Relaxed structures from a DFT study of Si on P's site at the P core of the Lomer edge dislocation in InP (F-43m)

They can include metastable forms and reference structures, such as a clean host or a free molecule. Learned potentials proposed many of the starting structures, and made any amorphous part.

The defect in the dipole's cell (In280P279Si, charge +1), relaxed in r2SCAN:
560
Lattice="20.6708 -20.9767 -2.0937 20.6722 20.9767 2.0832 0 0 16.707" pbc="T T T"
In 9.658 -1.167 -0.072
In 12.387 -1.167 -0.072
In 20.701 -18.758 -0.009
P 18.732 -17.201 -0.007
P 22.863 -17.249 -0.008
In 21.268 -12.768 -0.007
In 25.402 -12.797 -0.008
In 17.215 -12.653 -0.007
In 13.135 -12.457 -0.006
P 23.352 -11.258 -0.008
P 27.556 -11.343 -0.009
P 19.284 -11.198 -0.005
P 11.024 -11.101 -0.007
P 15.236 -11.105 -0.009
In 8.942 -6.945 -0.014
In 13.105 -6.945 -0.015
In 17.203 -6.839 -0.008
In 21.213 -6.742 -0.008
In 25.368 -6.731 -0.009
In 29.593 -6.648 -0.015
In 33.802 -6.638 -0.013
P 11.023 -5.571 -0.033
P 6.936 -5.444 -0.02
P 15.111 -5.444 -0.021
P 19.13 -5.227 -0.009
P 23.241 -5.223 -0.008
P 27.418 -5.174 -0.007
P 35.987 -5.198 -0.015
P 31.681 -5.07 -0.003
In 1.554 -0.76 -0.004
In 5.704 -0.837 -0.017
In 16.341 -0.837 -0.019
In 20.49 -0.761 -0.01
In 24.698 -0.731 -0.007
In 34.414 -0.655 0.007
In 38.683 -0.734 0
In 28.984 -0.649 0.001
P 9.116 -2.641 1.983
P 12.932 -2.641 1.982
In 8.532 2.037 2.046
In 13.515 2.037 2.045
P 20.224 -20.199 2.081
In 23.126 -15.776 2.081
In 19.008 -15.74 2.08
P 25.286 -14.309 2.08
P 21.115 -14.242 2.081
P 17.119 -14.081 2.082
In 19.303 -9.754 2.083
In 23.373 -9.756 2.081
In 27.556 -9.789 2.08
In 11.024 -9.708 2.083
In 15.231 -9.71 2.079
P 8.918 -8.341 2.076
P 13.129 -8.341 2.075
P 17.272 -8.251 2.084
P 25.455 -8.252 2.08
P 21.317 -8.218 2.081
P 29.621 -8.203 2.079
In 11.024 -4.247 2.086
In 7.026 -4.045 2.066
In 15.022 -4.045 2.065
In 18.912 -3.77 2.079
In 23.021 -3.738 2.08
In 27.262 -3.655 2.08
In 36.083 -3.66 2.078
In 31.739 -3.475 2.079
P 5.261 -2.275 2.078
P 16.788 -2.275 2.076
P 20.88 -2.216 2.079
P 25.039 -2.204 2.08
P 38.346 -2.217 2.076
P 29.349 -2.126 2.08
Si 34.015 -2.115 2.078
In 4.215 2.201 2.073
In 17.832 2.201 2.069
In 22.017 2.219 2.079
In 37.287 2.247 2.077
In 26.11 2.251 2.081
In 33.47 2.742 2.079
In 29.924 2.764 2.079
P 11.024 3.234 2.076
P 6.477 3.615 2.089
P 15.572 3.614 2.087
P 19.857 3.726 2.081
P 23.99 3.769 2.081
P 27.813 4.075 2.08
P 35.576 4.068 2.078
P 31.703 4.474 2.079
In 8.95 8.028 2.083
In 13.101 8.028 2.082
In 17.318 8.179 2.083
In 21.456 8.204 2.082
In 25.505 8.324 2.079
In 29.585 8.523 2.078
P 11.024 9.616 2.084
P 15.164 9.633 2.084
P 19.372 9.711 2.082
P 23.436 9.777 2.081
P 27.483 9.872 2.076
In 25.515 14.138 2.078
In 17.356 14.23 2.074
In 21.505 14.234 2.08
P 19.478 15.749 2.082
P 23.589 15.748 2.078
In 34.413 -0.655 4.148
In 20.7 -18.759 4.169
P 18.737 -17.195 4.174
P 22.862 -17.249 4.17
In 21.267 -12.769 4.17
In 25.402 -12.797 4.169
In 17.214 -12.652 4.17
In 13.136 -12.455 4.171
P 23.351 -11.259 4.169
P 27.555 -11.343 4.168
P 19.284 -11.199 4.17
P 11.024 -11.101 4.172
P 15.236 -11.101 4.171
In 8.922 -6.966 4.172
In 13.125 -6.966 4.171
In 17.2 -6.833 4.171
In 21.212 -6.742 4.17
In 25.368 -6.731 4.169
In 29.593 -6.649 4.174
In 33.803 -6.638 4.169
P 11.023 -5.609 4.172
P 6.942 -5.431 4.173
P 15.105 -5.43 4.172
P 19.129 -5.225 4.17
P 23.239 -5.223 4.169
P 27.418 -5.174 4.167
P 35.988 -5.198 4.17
P 31.681 -5.071 4.161
In 9.09 -1.525 4.172
In 12.957 -1.525 4.171
In 1.541 -0.767 4.173
In 5.634 -0.835 4.173
In 16.412 -0.835 4.171
In 20.504 -0.768 4.17
In 24.7 -0.732 4.168
In 38.681 -0.735 4.154
In 28.985 -0.649 4.158
P 7.947 0.658 4.173
P 14.101 0.657 4.171
P 3.725 0.774 4.174
P 18.323 0.773 4.17
P 22.493 0.777 4.17
P 26.707 0.834 4.169
P 36.693 0.851 4.178
P 30.58 1.389 4.172
P 32.811 1.395 4.188
In 11.024 4.836 4.173
In 6.663 5.12 4.174
In 15.385 5.12 4.171
In 19.593 5.2 4.17
In 23.716 5.233 4.169
In 27.699 5.505 4.168
In 35.693 5.5 4.164
In 31.697 5.822 4.167
P 8.924 6.457 4.173
P 13.124 6.456 4.172
P 17.434 6.666 4.171
P 21.609 6.728 4.17
P 25.6 6.896 4.168
P 29.591 7.136 4.167
P 33.802 7.135 4.167
In 11.027 11.186 4.173
In 15.165 11.191 4.171
In 19.349 11.215 4.171
In 23.416 11.222 4.17
In 27.487 11.267 4.164
P 17.27 12.717 4.171
P 25.447 12.725 4.169
P 13.096 12.777 4.172
P 21.402 12.756 4.169
In 19.695 17.242 4.169
In 23.808 17.207 4.166
P 21.843 18.759 4.167
In 36.105 -3.665 6.243
In 31.718 -3.517 6.246
P 38.331 -2.205 6.249
In 37.295 2.26 6.249
P 20.222 -20.202 6.257
In 23.123 -15.776 6.26
In 19.008 -15.737 6.261
P 25.284 -14.31 6.255
P 21.114 -14.24 6.26
P 17.121 -14.076 6.261
In 19.303 -9.753 6.257
In 23.372 -9.756 6.257
In 27.553 -9.793 6.259
In 11.023 -9.706 6.261
In 15.232 -9.709 6.262
P 8.918 -8.341 6.269
P 13.129 -8.34 6.268
P 17.272 -8.25 6.258
P 25.455 -8.252 6.257
P 21.318 -8.217 6.258
P 29.619 -8.21 6.26
In 11.022 -4.247 6.258
In 7.021 -4.045 6.279
In 15.023 -4.045 6.278
In 18.916 -3.77 6.261
In 23.03 -3.738 6.257
In 27.279 -3.659 6.252
P 5.255 -2.277 6.268
P 16.79 -2.276 6.266
P 20.886 -2.218 6.261
P 25.054 -2.204 6.256
P 29.377 -2.115 6.252
P 34.023 -2.102 6.274
In 8.531 2.036 6.3
In 13.515 2.037 6.298
In 4.214 2.201 6.275
In 17.833 2.2 6.272
In 22.017 2.219 6.26
In 26.109 2.251 6.256
In 29.919 2.764 6.256
In 33.469 2.776 6.256
P 11.024 3.233 6.268
P 6.476 3.614 6.258
P 15.572 3.613 6.256
P 19.857 3.725 6.26
P 23.99 3.77 6.258
P 27.81 4.077 6.258
P 35.583 4.08 6.259
P 31.688 4.487 6.264
In 8.949 8.028 6.263
In 13.101 8.028 6.262
In 17.318 8.179 6.259
In 21.455 8.203 6.258
In 25.506 8.325 6.257
In 29.584 8.523 6.255
P 11.024 9.616 6.261
P 15.164 9.633 6.259
P 19.372 9.711 6.259
P 23.436 9.776 6.257
P 27.483 9.875 6.256
In 25.518 14.143 6.256
In 17.357 14.23 6.268
In 21.506 14.234 6.258
P 19.479 15.75 6.257
P 23.59 15.75 6.257
P 9.113 -2.642 6.361
P 12.931 -2.641 6.361
In 20.695 -18.761 8.347
P 22.856 -17.253 8.346
P 18.728 -17.203 8.346
In 21.268 -12.766 8.347
In 25.4 -12.799 8.345
In 17.216 -12.648 8.349
In 13.136 -12.448 8.35
P 23.353 -11.257 8.345
P 27.554 -11.345 8.347
P 19.286 -11.195 8.347
In 17.204 -6.838 8.35
In 21.215 -6.741 8.347
In 25.37 -6.731 8.345
In 33.806 -6.65 8.343
In 29.592 -6.649 8.344
P 19.132 -5.227 8.35
P 23.244 -5.222 8.347
P 27.423 -5.171 8.344
P 35.971 -5.176 8.341
P 31.697 -5.062 8.343
In 20.493 -0.762 8.35
In 24.701 -0.733 8.345
In 38.684 -0.736 8.337
In 28.985 -0.649 8.339
In 34.415 -0.649 8.348
P 18.3 0.746 8.349
P 22.493 0.773 8.346
P 26.71 0.831 8.344
P 36.685 0.84 8.34
P 30.582 1.383 8.344
P 32.816 1.386 8.344
In 15.388 5.115 8.349
In 19.596 5.2 8.349
In 23.717 5.232 8.347
In 27.699 5.507 8.346
In 35.694 5.509 8.345
In 31.693 5.835 8.349
P 13.127 6.454 8.35
P 17.435 6.665 8.346
P 21.61 6.729 8.347
P 25.599 6.897 8.346
P 29.586 7.143 8.348
P 33.801 7.141 8.346
In 23.416 11.222 8.345
In 27.486 11.268 8.347
P 25.446 12.726 8.344
P 13.096 12.77 8.349
P 21.402 12.756 8.347
In 19.682 17.237 8.344
In 23.799 17.207 8.348
P 21.83 18.759 8.347
P 11.023 -11.097 8.352
P 15.238 -11.1 8.352
In 8.94 -6.945 8.36
In 13.105 -6.945 8.359
P 11.023 -5.571 8.377
P 6.934 -5.445 8.365
P 15.111 -5.444 8.364
In 9.654 -1.171 8.416
In 12.388 -1.169 8.416
In 1.549 -0.763 8.353
In 5.7 -0.839 8.363
In 16.342 -0.838 8.361
P 7.92 0.63 8.36
P 14.124 0.63 8.359
P 3.744 0.747 8.352
In 11.024 4.835 8.365
In 6.66 5.115 8.351
P 8.921 6.455 8.351
In 11.025 11.18 8.352
In 15.166 11.185 8.35
In 19.353 11.21 8.351
P 17.272 12.709 8.355
P 20.223 -20.204 10.436
In 23.122 -15.778 10.434
In 19.008 -15.739 10.433
P 25.28 -14.308 10.433
P 21.114 -14.241 10.433
P 17.122 -14.078 10.435
In 19.305 -9.754 10.437
In 23.374 -9.756 10.434
In 27.555 -9.791 10.433
In 11.023 -9.702 10.442
In 15.229 -9.703 10.441
P 8.918 -8.337 10.447
P 13.127 -8.337 10.446
P 17.275 -8.252 10.439
P 25.457 -8.251 10.434
P 21.32 -8.218 10.436
P 29.624 -8.204 10.433
In 11.022 -4.134 10.449
In 7.047 -4.011 10.446
In 14.997 -4.011 10.445
In 18.915 -3.764 10.438
In 23.031 -3.737 10.435
In 27.278 -3.66 10.433
In 36.115 -3.666 10.431
In 31.704 -3.514 10.432
P 9.072 -2.587 10.447
P 12.972 -2.586 10.445
P 5.245 -2.277 10.443
P 16.799 -2.276 10.441
P 20.89 -2.217 10.436
P 25.056 -2.204 10.434
P 38.332 -2.203 10.43
P 29.374 -2.113 10.433
P 34.021 -2.113 10.431
In 4.205 2.192 10.444
In 17.84 2.192 10.44
In 22.021 2.216 10.435
In 26.113 2.248 10.434
In 37.282 2.25 10.43
In 29.922 2.76 10.432
In 33.472 2.763 10.432
P 11.023 3.219 10.44
P 6.458 3.62 10.439
P 15.588 3.619 10.437
P 19.861 3.722 10.435
P 23.994 3.767 10.434
P 27.814 4.074 10.432
P 35.58 4.077 10.431
P 31.695 4.478 10.432
In 8.947 8.024 10.441
In 13.102 8.024 10.44
In 17.319 8.176 10.436
In 21.457 8.202 10.436
In 25.503 8.326 10.435
In 29.581 8.531 10.434
P 11.024 9.611 10.438
P 15.164 9.63 10.437
P 19.373 9.708 10.438
P 23.435 9.778 10.434
P 27.478 9.878 10.437
In 25.513 14.138 10.435
In 17.351 14.24 10.436
In 21.502 14.234 10.435
P 23.585 15.748 10.437
P 19.474 15.753 10.435
In 8.504 2.032 10.453
In 13.54 2.033 10.451
In 20.699 -18.76 12.525
P 22.859 -17.252 12.523
P 18.736 -17.196 12.52
In 21.267 -12.769 12.523
In 25.4 -12.8 12.522
In 17.216 -12.653 12.526
In 13.136 -12.456 12.526
P 23.352 -11.259 12.523
P 27.554 -11.346 12.52
P 19.285 -11.199 12.524
P 11.024 -11.104 12.526
P 15.238 -11.105 12.525
In 8.944 -6.924 12.527
In 13.101 -6.924 12.526
In 17.199 -6.831 12.525
In 21.215 -6.74 12.524
In 25.37 -6.731 12.523
In 33.805 -6.65 12.521
In 29.592 -6.649 12.522
P 11.023 -5.548 12.526
P 6.932 -5.435 12.527
P 15.113 -5.435 12.525
P 19.133 -5.227 12.524
P 23.245 -5.222 12.523
P 27.423 -5.171 12.523
P 35.97 -5.176 12.521
P 31.697 -5.062 12.522
In 9.653 -1.216 12.527
In 12.392 -1.216 12.526
In 1.552 -0.763 12.53
In 5.712 -0.835 12.528
In 16.331 -0.834 12.525
In 20.49 -0.763 12.524
In 24.701 -0.733 12.524
In 38.685 -0.736 12.524
In 28.984 -0.649 12.527
In 34.415 -0.649 12.514
P 7.936 0.62 12.527
P 14.109 0.62 12.526
P 3.746 0.744 12.528
P 18.298 0.743 12.524
P 22.493 0.771 12.523
P 26.71 0.831 12.523
P 36.685 0.839 12.52
P 30.583 1.383 12.52
P 32.816 1.386 12.52
In 11.024 4.825 12.526
In 6.655 5.118 12.527
In 15.392 5.117 12.525
In 19.596 5.198 12.523
In 23.718 5.229 12.523
In 27.699 5.506 12.52
In 35.694 5.508 12.518
In 31.693 5.833 12.516
P 13.126 6.45 12.525
P 8.921 6.451 12.526
P 17.439 6.666 12.524
P 21.612 6.726 12.523
P 25.599 6.895 12.521
P 29.586 7.141 12.518
P 33.801 7.139 12.518
In 11.026 11.178 12.526
In 15.167 11.184 12.525
In 19.348 11.215 12.524
In 23.414 11.222 12.523
In 27.488 11.274 12.526
P 17.265 12.72 12.525
P 25.443 12.724 12.525
P 13.097 12.77 12.525
P 21.399 12.757 12.524
In 19.684 17.239 12.524
In 23.8 17.212 12.525
P 21.826 18.759 12.524
P 20.227 -20.202 14.612
In 23.124 -15.775 14.609
In 19.008 -15.741 14.613
P 25.285 -14.309 14.612
P 21.113 -14.241 14.612
P 17.12 -14.082 14.613
In 19.304 -9.755 14.612
In 23.372 -9.757 14.611
In 27.553 -9.793 14.607
In 11.024 -9.704 14.611
In 15.229 -9.706 14.611
P 8.92 -8.338 14.606
P 13.127 -8.338 14.605
P 17.274 -8.254 14.611
P 25.455 -8.253 14.61
P 21.318 -8.218 14.611
P 29.619 -8.21 14.606
In 11.023 -4.133 14.604
In 7.048 -4.01 14.607
In 14.997 -4.011 14.606
In 18.915 -3.764 14.61
In 23.031 -3.736 14.612
In 27.28 -3.658 14.614
In 36.105 -3.664 14.619
In 31.718 -3.516 14.619
P 9.072 -2.586 14.607
P 12.973 -2.586 14.607
P 5.245 -2.276 14.612
P 16.799 -2.276 14.609
P 20.889 -2.217 14.612
P 25.056 -2.204 14.612
P 38.33 -2.205 14.612
P 29.377 -2.114 14.614
P 34.022 -2.101 14.589
In 8.506 2.034 14.601
In 13.539 2.034 14.6
In 4.208 2.194 14.612
In 17.838 2.193 14.608
In 22.018 2.217 14.611
In 26.11 2.25 14.613
In 37.294 2.259 14.612
In 29.919 2.763 14.609
In 33.469 2.775 14.609
P 11.024 3.22 14.612
P 6.46 3.621 14.615
P 15.587 3.619 14.613
P 19.86 3.723 14.612
P 23.991 3.768 14.611
P 27.811 4.076 14.608
P 35.583 4.079 14.604
P 31.688 4.486 14.601
In 8.947 8.024 14.612
In 13.102 8.024 14.611
In 17.319 8.176 14.613
In 21.457 8.201 14.61
In 25.504 8.324 14.61
In 29.584 8.522 14.611
P 11.024 9.611 14.613
P 15.164 9.63 14.612
P 19.373 9.708 14.61
P 23.435 9.776 14.61
P 27.482 9.871 14.61
In 25.518 14.146 14.611
In 17.351 14.241 14.614
In 21.502 14.235 14.612
P 23.584 15.749 14.612
P 19.473 15.753 14.613
P 7.922 0.631 16.693
P 14.124 0.631 16.692
P 3.749 0.748 16.703
P 18.298 0.747 16.699
P 22.49 0.774 16.7
P 26.706 0.833 16.7
P 36.694 0.85 16.683
P 30.58 1.389 16.693
P 32.812 1.395 16.677
In 11.024 4.836 16.687
In 6.66 5.116 16.703
In 15.388 5.115 16.701
In 19.596 5.201 16.699
In 23.716 5.231 16.699
In 27.699 5.504 16.698
In 35.693 5.499 16.699
In 31.697 5.821 16.698
P 8.922 6.455 16.702
P 13.127 6.454 16.701
P 17.435 6.665 16.703
P 21.61 6.729 16.7
P 25.599 6.894 16.698
P 29.591 7.135 16.698
P 33.802 7.134 16.696
In 11.025 11.18 16.7
In 15.166 11.185 16.7
In 19.353 11.21 16.697
In 23.416 11.221 16.699
In 27.49 11.272 16.695
P 17.272 12.709 16.694
P 25.445 12.723 16.696
P 13.096 12.77 16.702
P 21.402 12.755 16.699
In 19.682 17.24 16.704
In 23.8 17.213 16.698
P 21.826 18.759 16.701
